Compound & Space group & Method & Result \\
\hline
HfNb4SnC4 & R3m & PBEsol, quasi-harmonic to first order & orientationally averaged linear TEC α at room temperature (GGA-PBEsol) 5.8 10⁻⁶/K; average α_L (PBEsol, 300–1000 K) 6.7 10⁻⁶/K; PBEsol Grüneisen parameter γ at room temperature 1.59 \\
holmium palladium germanide HoPd₅Ge & P4/mmm & PBEsol, quasi-harmonic to first order & orientationally averaged linear TEC α at room temperature (GGA-PBEsol) 10.4 10⁻⁶/K; average α_L (PBEsol, 300–1000 K) 10.8 10⁻⁶/K; PBEsol Grüneisen parameter γ at room temperature 2.00; (∂P/∂T)_V at room temperature from PBEsol 4.89 MPa/K \\
NiSi3P3 & Imm2 & PBEsol, quasi-harmonic to first order & orientationally averaged linear TEC α at room temperature (GGA-PBEsol) 3.1 10⁻⁶/K; average α_L (PBEsol, 300–1000 K) 4.4 10⁻⁶/K; PBEsol Grüneisen parameter γ at room temperature 0.52; (∂P/∂T)_V at room temperature from PBEsol 1.01 MPa/K \\
neodymium osmium boride NdOs₂B₂ & Fddd & PBEsol, quasi-harmonic to first order & orientationally averaged linear TEC α at room temperature (GGA-PBEsol) 4.3 10⁻⁶/K; average α_L (PBEsol, 300–1000 K) 5.2 10⁻⁶/K; PBEsol Grüneisen parameter γ at room temperature 1.16 \\
holmium tantalum carbide HoTa₄C₅ & I4/m & PBEsol, quasi-harmonic to first order & orientationally averaged linear TEC α at room temperature (GGA-PBEsol) 6.2 10⁻⁶/K; average α_L (PBEsol, 300–1000 K) 7.2 10⁻⁶/K; PBEsol Grüneisen parameter γ at room temperature 1.98 \\
zirconium nitride Zr₆N & R-3 & PBEsol, quasi-harmonic to first order & orientationally averaged linear TEC α at room temperature (GGA-PBEsol) 6.3 10⁻⁶/K; average α_L (PBEsol, 300–1000 K) 7.0 10⁻⁶/K; PBEsol Grüneisen parameter γ at room temperature 1.12; (∂P/∂T)_V at room temperature from PBEsol 2.17 MPa/K \\
zirconium tin boride Zr₅Sn₃B & P6₃/mcm & PBEsol, quasi-harmonic to first order & orientationally averaged linear TEC α at room temperature (GGA-PBEsol) 7.8 10⁻⁶/K; average α_L (PBEsol, 300–1000 K) 8.2 10⁻⁶/K; PBEsol Grüneisen parameter γ at room temperature 1.44; (∂P/∂T)_V at room temperature from PBEsol 2.80 MPa/K \\
yttrium copper silicide YCuSi & P6₃/mmc & PBEsol, quasi-harmonic to first order & orientationally averaged linear TEC α at room temperature (GGA-PBEsol) 8.9 10⁻⁶/K; average α_L (PBEsol, 300–1000 K) 9.6 10⁻⁶/K; PBEsol Grüneisen parameter γ at room temperature 1.19 \\
dysprosium copper arsenide Dy₂Cu₂As & P6₃/mmc & PBEsol, quasi-harmonic to first order & orientationally averaged linear TEC α at room temperature (GGA-PBEsol) 10.0 10⁻⁶/K; average α_L (PBEsol, 300–1000 K) 10.4 10⁻⁶/K; PBEsol Grüneisen parameter γ at room temperature 1.32; (∂P/∂T)_V at room temperature from PBEsol 2.65 MPa/K \\
lutetium niobium carbide LuNbC₂ & R-3m & PBEsol, quasi-harmonic to first order & orientationally averaged linear TEC α at room temperature (GGA-PBEsol) 6.9 10⁻⁶/K; average α_L (PBEsol, 300–1000 K) 8.1 10⁻⁶/K; PBEsol Grüneisen parameter γ at room temperature 1.79; (∂P/∂T)_V at room temperature from PBEsol 4.63 MPa/K \\
Ti3NbCN3 & R3m & PBEsol, quasi-harmonic to first order & orientationally averaged linear TEC α at room temperature (GGA-PBEsol) 7.1 10⁻⁶/K; average α_L (PBEsol, 300–1000 K) 8.6 10⁻⁶/K; PBEsol Grüneisen parameter γ at room temperature 1.95 \\
NaInBi₂ intermetallic & P4/mmm & PBEsol, quasi-harmonic to first order & orientationally averaged linear TEC α at room temperature (GGA-PBEsol) 26.9 10⁻⁶/K; PBEsol Grüneisen parameter γ at room temperature 2.13 \\
Ac₄PdTl₁₂ intermetallic & Im-3m & PBEsol, quasi-harmonic to first order & orientationally averaged linear TEC α at room temperature (GGA-PBEsol) 20.1 10⁻⁶/K; PBEsol Grüneisen parameter γ at room temperature 2.19; (∂P/∂T)_V at room temperature from PBEsol 3.20 MPa/K \\
cobalt osmium antimonide Co₃OsSb₁₂ & R-3 & PBEsol, quasi-harmonic to first order & orientationally averaged linear TEC α at room temperature (GGA-PBEsol) 8.1 10⁻⁶/K; average α_L (PBEsol, 300–1000 K) 8.6 10⁻⁶/K; PBEsol Grüneisen parameter γ at room temperature 1.38; (∂P/∂T)_V at room temperature from PBEsol 2.36 MPa/K \\
ZrTi₂ intermetallic & P6/mmm & PBEsol, quasi-harmonic to first order & orientationally averaged linear TEC α at room temperature (GGA-PBEsol) 6.8 10⁻⁶/K; average α_L (PBEsol, 300–1000 K) 7.3 10⁻⁶/K; PBEsol Grüneisen parameter γ at room temperature 1.04 \\
NiIn₂ intermetallic & I4/mcm & PBEsol, quasi-harmonic to first order & orientationally averaged linear TEC α at room temperature (GGA-PBEsol) 17.6 10⁻⁶/K; average α_L (PBEsol, 300–1000 K) 18.1 10⁻⁶/K; PBEsol Grüneisen parameter γ at room temperature 2.06; (∂P/∂T)_V at room temperature from PBEsol 4.62 MPa/K \\
zirconium ruthenium osmium silicide Zr₄RuOsSi₄ & Cm & PBEsol, quasi-harmonic to first order & orientationally averaged linear TEC α at room temperature (GGA-PBEsol) 6.7 10⁻⁶/K; average α_L (PBEsol, 300–1000 K) 7.3 10⁻⁶/K; PBEsol Grüneisen parameter γ at room temperature 1.55; (∂P/∂T)_V at room temperature from PBEsol 3.46 MPa/K \\
PaRhPb intermetallic & F-43m & PBEsol, quasi-harmonic to first order & orientationally averaged linear TEC α at room temperature (GGA-PBEsol) 10.3 10⁻⁶/K; average α_L (PBEsol, 300–1000 K) 10.7 10⁻⁶/K; PBEsol Grüneisen parameter γ at room temperature 2.26; (∂P/∂T)_V at room temperature from PBEsol 3.93 MPa/K \\
CuSi₂P₃ & Imm2 & PBEsol, quasi-harmonic to first order & orientationally averaged linear TEC α at room temperature (GGA-PBEsol) 4.3 10⁻⁶/K; average α_L (PBEsol, 300–1000 K) 5.4 10⁻⁶/K; PBEsol Grüneisen parameter γ at room temperature 0.69; (∂P/∂T)_V at room temperature from PBEsol 1.34 MPa/K \\
PrBr₃ (praseodymium bromide) & P6₃/m & PBEsol, quasi-harmonic to first order & orientationally averaged linear TEC α at room temperature (GGA-PBEsol) 19.4 10⁻⁶/K; PBEsol Grüneisen parameter γ at room temperature 1.34 \\
DyCd2In & P4/mmm & PBEsol, quasi-harmonic to first order & orientationally averaged linear TEC α at room temperature (GGA-PBEsol) 17.9 10⁻⁶/K; PBEsol Grüneisen parameter γ at room temperature 1.95; (∂P/∂T)_V at room temperature from PBEsol 3.53 MPa/K \\
promethium erbium indium telluride PmErIn₂Te₄ & R-3m & PBEsol, quasi-harmonic to first order & orientationally averaged linear TEC α at room temperature (GGA-PBEsol) 20.3 10⁻⁶/K; PBEsol Grüneisen parameter γ at room temperature 1.55 \\
LuNiCd₅ intermetallic & Cmcm & PBEsol, quasi-harmonic to first order & orientationally averaged linear TEC α at room temperature (GGA-PBEsol) 19.5 10⁻⁶/K; PBEsol Grüneisen parameter γ at room temperature 2.10; (∂P/∂T)_V at room temperature from PBEsol 4.38 MPa/K \\
skutterudite Os₄LaSb₁₂ & - & PBEsol, quasi-harmonic to first order & orientationally averaged linear TEC α at room temperature (GGA-PBEsol) 8.2 10⁻⁶/K; average α_L (PBEsol, 300–1000 K) 8.5 10⁻⁶/K; PBEsol Grüneisen parameter γ at room temperature 1.61; (∂P/∂T)_V at room temperature from PBEsol 2.72 MPa/K \\